First-principles data

Y2Au3In (Fmmm, orthorhombic) / r2SCAN meta-GGA / plasma frequency 4.38 eV / rms Fermi velocity 5.73 ×10⁵ m/s / resistivity times mean free path 16.2 ×10⁻¹⁶ Ω m² / lowest plasma frequency 3.95 eV / highest plasma frequency 4.97 eV / resistivity times mean free path along best axis 12.1 ×10⁻¹⁶ Ω m²